Simulation summary

HfO2:Ce (Pca2₁, Ce on 3.12% of cation sites) (stress-free, Hf31CeO64 SQS supercell, one configuration) was studied in r²SCAN+rVV10 (remark: not checked against measurements), where its Hill bulk modulus equals 227 GPa and its Hill shear modulus equals 119 GPa.

Hf0.5Zr0.5O2 in the monoclinic P21/c phase with cation-site fractions of 6.25% Y and 6.25% Sc and a compensating O-site vacancy fraction of 3.12% (stress-free, Hf14Zr14Y2Sc2O62 SQS supercell, one configuration) was studied in r²SCAN+rVV10 (remark: not checked against measurements), where its Hill bulk modulus equals 202 GPa and its Hill shear modulus equals 90 GPa.

Ta/N co-substituted polar orthorhombic Hf0.5Zr0.5O2, Ta at 3.12% of the cation sublattice and N at 1.56% of the anion sublattice (stress-free, Zr16Hf15TaO63N SQS supercell, one configuration) was studied in DFT (r2SCAN) (remark: not checked against measurements), where its Hill bulk modulus equals 213 GPa and its Hill shear modulus equals 112 GPa.

Within DFT (r2SCAN), strontium-doped ZrO2 in the polar Pca2_1 phase, Sr on 9.38% of cation sites with compensating V_O on 4.69% of O sites (stress-free, Zr29Sr3O61 SQS supercell, one configuration) (remark: not checked against measurements) is found to have a Hill bulk modulus of 181 GPa and a Hill shear modulus of 76 GPa.

La–Ce co-doped polar o-phase Hf0.5Zr0.5O2 (Pca2_1) with La on 12.5% and Ce on 6.25% of cation sites, compensated by vacancies on 3.12% of O sites (stress-free, Hf13Zr13La4Ce2O62 SQS supercell, one configuration) was studied in DFT (LDA) (remark: not checked against measurements; the polar phase is strongly distorted), where its Hill bulk modulus equals 217 GPa and its Hill shear modulus equals 91 GPa.

tetragonal (P42/nmc) HfO2 with P on 12.5% of the cation sites and compensating vacancies on 3.12% of the cation sites (stress-free, one quasi-random Hf27P4O64 cell) was studied in r²SCAN+rVV10 (remark: not checked against measurements; the tetragonal cell is distorted, and is tetragonal only on average), where its Hill bulk modulus equals 167 GPa and its Hill shear modulus equals 49 GPa.

Within r²SCAN+rVV10, P42/nmc tetragonal HfO2, Pb on 3.12% of cation sites, compensating O vacancies on 1.56% of O sites (stress-free, Hf31PbO63 SQS supercell, one configuration) (remark: not checked against measurements; the tetragonal cell is distorted, and is tetragonal only on average) is found to have a Hill bulk modulus of 213 GPa and a Hill shear modulus of 84 GPa.

cadmium-doped ZrO2 in the polar Pca2_1 phase, Cd on 6.25% of cation sites with compensating V_O on 3.12% of O sites (stress-free, Zr30Cd2O62 SQS supercell, one configuration) was studied in r²SCAN+rVV10 (remark: not checked against measurements), where its Hill bulk modulus equals 202 GPa and its Hill shear modulus equals 94 GPa.